{"compound": "Ga3 N8 Nb3", "space_group": "Pm", "system": "+2% (100) biaxial strain", "method": "PBE", "elastic strain energy [meV/atom]": 6.030, "average in-plane stress (σ_xx + σ_yy)/2 (tensile > 0) [GPa]": 3.454}